- Cu2I8U (#12): r2SCAN+rVV10 U spin moment magnitude (with SOC) 1.97 Bohr magnetons